First-principles data

Crystal	Case	Functional	Remark	Lower limit for the imaginary reaction-coordinate frequency of the activated complex [cm-1]
(110)-oriented silicon in which every top surface atom carries one H atom	etch step (*Si)(*SiH)2SiH + HF(g) + NH3(g) → (*Si)(*SiH)2SiF + H2(g) + NH3(g) (HF replacing H, with NH3 as the proton's relay), in-plane cell area of 1.25 nm²	r2SCAN+rVV10	so low a frequency is only rough	75
SiO2 (amorphous, OH surface density 4.1/nm²)	etch step (*O)3SiF + PF3(g) → (*O)2SiF2 + *OPF2 (PF3 breaking the Si-O back bond), at the Si atom initially bonded to one F (1.58 Å) and three O (1.60, 1.61, 1.63 Å), 1.63 Å bond cleaved, 1.45 nm² surface cell	r2SCAN+rVV10	one patch of a glass that a learned potential made; one site of one small amorphous model; the reference surface relaxed to a lower form; the surface is metastable, as it has a lower form; so low a frequency is only rough	133